Computed values

Calculations on potassium sodium telluride (KNaTe) (Pnma) with G0W0 from r2SCAN (with r2SCAN's spin-orbit coupling added) yield a calculated spin-orbit-corrected G0W0 minimum direct gap of 3.71 eV and a calculated direct QP gap minus fundamental QP gap (G_0W_0, SOC included) of 0.00 eV.
With hybrid DFT (HSE06), we obtain for Y2MnS4 (Cmc21) a formation energy per atom of -1.98 eV/atom.
With DFT (r2SCAN), we obtain for Ni$_{2}$ScSbO$_{6}$ (R3) a D$_{calc}$ of 5.84 g/cc, a ΔE vs. competing phases of -3 meV per atom and a crystal binding energy relative to isolated atoms of 5.30 eV/atom.
With DFT (r2SCAN), we obtain for NbNi$_{5}$ intermetallic (F-43m) a D$_{calc}$ of 9.21 g/cc, a ΔE vs. competing phases of 11 meV per atom, a crystal binding energy relative to isolated atoms of 5.13 eV/atom and a density of states at the Fermi level of 0.59 per eV per atom.
With DFT (r2SCAN), we obtain for Co2Si-type Ni$_{2}$Ge a bulk modulus B$_{0}$ of 185 GPa.
Calculations on hafnium vanadium germanide (HfVGe) (I4/mmm) with DFT (r2SCAN) yield a formation energy per atom of -0.69 eV/atom.
Calculations on Sb2TeBr (R-3m) with r2SCAN+rVV10 yield a rigidity modulus of 13 GPa and a Young's modulus E of 32 GPa.
Calculations on In2SnBi2 (C2/m) (no spin) with r2SCAN+rVV10 yield a formation energy per atom of 0.06 eV/atom.